Calculated properties

- InGaZnO4 in the amorphous state, O atom (bonded to 1 In, 1 Ga and 1 Zn; to 1 In, 1 Ga and 2 Zn without the defect; 3.62 Å from the defect) at interstitial H (charge -1; as a hydroxyl; nearest metals Zn at 2.4 Å, Ga at 2.5 Å, Ga at 2.5 Å, In at 2.7 Å and Zn at 3.2 Å): r2SCAN meta-GGA (remark: not checked against measurements; a learned potential made the glass; metals trap two of the electrons, and in HSE06 such forms are almost never as stable as charge +1; includes a lasting rearrangement of the glass; without the cell's charged background, about 0.2 eV higher per unit of positive charge; with the core hole its sign may differ) O 1s binding energy shift without final-state effects, relative to the O average in the defect-free film -0.12 eV, initial-state O 1s core-level binding energy shift relative to the same atom in the defect-free structure -0.27 eV